Calculated properties

[sX-LDA] hexagonal Se2SnZn (P63mc, no. 186): volume per atom = 27.2 Å³ per atom
[DFT-PBEsol] Nb2TiSiC4 (P3m1), +2.4% uniaxial strain along [11-20]: volume per atom = 12.7 Å³ per atom
[CHGNet 0.3.0 (machine-learned potential)] trigonal CdF6NaRb (P312, no. 149): volume per atom = 19.8 Å³ per atom
[DFT (LDA)] Ca2MgNAs (P4/mmm): volume per atom = 18.4 Å³ per atom
[r2SCAN+SOC] trigonal GaIn2PSb2 (P3m1, no. 156): volume per atom = 29.8 Å³ per atom
[hybrid DFT (HSE06)] trigonal Cd3MgS3Se (P3m1, no. 156), at p = 2 GPa: volume per atom = 24.8 Å³ per atom
[DFT-PBEsol] monoclinic Bi2Ni (C2/m, no. 12), at p = 1.5 GPa: volume per atom = 22.5 Å³ per atom
[r2SCAN+SOC] orthorhombic Mg2Pb4S5Se (Pmm2, no. 25): volume per atom = 24.2 Å³ per atom